Calculated properties

compound & case & functional & remark & ⁹¹Zr quadrupole coupling constant C_Q [MHz] \\
\hline
monoclinic ZrO2 & Zr-site Cu, charge +1, spin 1, about C1 symmetry, nucleus: Zr with 7 O at 2.07 to 2.19 Å, 4.46 Å from the atom with the most spin & DD-PBE0 on HSE06 geometries & not checked against measurements; a lower, rearranged state exists & -43.7 \\